Simulation summary

## HfSnF6 (space group No. 13)
r2SCAN+rVV10 results
K0: 51 GPa

## Zn2GaAl (space group No. 51)
r2SCAN results
K0: 82 GPa

## Tl2Au2P2Se6 (space group C2/m)
r2SCAN+rVV10 results
K0: 30 GPa

## NbPd6In (space group P4/mmm)
r2SCAN results
K0: 183 GPa

## ScCoGe (space group No. 189)
r2SCAN results
K0: 117 GPa

## Fe2Al (space group No. 164)
r2SCAN results
K0: 155 GPa

## ScRhIn4Ga (space group No. 123)
r2SCAN results
K0: 85 GPa

## Y8GeTe3Se3 (space group No. 166)
r2SCAN+rVV10 results
K0: 66 GPa